ordered Sn0.5Ge0.5N in Ima2; GGA-PBEsol; mean atomic volume: 13.8 Å3/atom
ZrAg in R-3m, Hf dopant on a Zr site, on 1 of 16 sublattice sites; PET-OMAD-S (machine-learned potential); substitution energy: 0.07 eV
half-Heusler hafnium nickel tin in F-43m; r²SCAN; formation energy from the elements: -0.69 eV atom⁻¹
ordered ZnSn0.5Si0.5O3 in R3; GGA-PBEsol; electron band mass: 0.25 mₑ
(10-10)-oriented AuAg surface in R-3m, 6.8-Å-thick slab; GGA-PBE; specific surface energy: 0.82 J/m^2
Li8BC7 in Fmm2, two solute atoms near each other; r²SCAN+D3(BJ) (remark: doubtful: it includes the strain energy of another functional's geometry); defect pairing energy (negative when pairing is favourable): -0.672 eV
(11-20)-oriented ordered LiTa0.5Nb0.5O3 surface in R-3, 10.3-Å-thick slab; GGA-PBEsol; ionization potential (IP): 7.03 eV
Ti2Ni2GeSi in P21/m; GGA-PBEsol (remark: doubtful: it includes the strain energy of another functional's geometry); formation energy from the elements: -0.82 eV atom⁻¹